{"compound": "ZrTiSiGe", "space_group": "Pm, no. 6", "system": "(010) slab, 9.2 Å thick film", "method": "DFT (r2SCAN)", "density of states within about 0.2 eV of the Fermi level [states/eV per atom]": 0.336}
{"compound": "Y3Zn2Si4", "space_group": "C2/m, no. 12", "method": "optB88-vdW", "density of states within about 0.2 eV of the Fermi level [states/eV per atom]": 0.316}
{"compound": "MgV2Rh3", "space_group": "P4/mmm", "system": "(101) surface, 10.9 Å film", "method": "DFT (PBEsol)", "density of states within about 0.2 eV of the Fermi level [states/eV per atom]": 0.899}
{"compound": "CaNiSi3", "space_group": "I4mm, no. 107", "system": "(100) slab, 4.0 Å thick film", "method": "DFT-LDA", "remark": "doubtful", "density of states within about 0.2 eV of the Fermi level [states/eV per atom]": 0.604}
{"compound": "Ta4Mo", "space_group": "R-3m", "system": "(0001) surface, 4.7 Å film", "method": "hybrid DFT (HSE06)", "density of states within about 0.2 eV of the Fermi level [states/eV per atom]": 0.738}
{"compound": "Co4Ni3", "space_group": "Immm, no. 71", "system": "(110) slab, 4.0 Å thick film", "method": "DFT (r2SCAN)", "density of states within about 0.2 eV of the Fermi level [states/eV per atom]": 0.946, "spin polarisation near the Fermi level [%]": -71.05, "largest spin moment on one atom [μB]": 2.079}
{"compound": "AuCu5", "system": "(10-10) film, about 12 Å thick ({11-20} on the underlying hexagonal axes), with Zn for the outermost Cu", "method": "hybrid DFT (HSE06)", "density of states within about 0.2 eV of the Fermi level [states/eV per atom]": 0.287}
{"compound": "Sc4GaGeC2", "space_group": "P-6m2, no. 187", "system": "(11-20) slab, 4.9 Å thick film", "method": "BEEF-vdW", "density of states within about 0.2 eV of the Fermi level [states/eV per atom]": 0.305}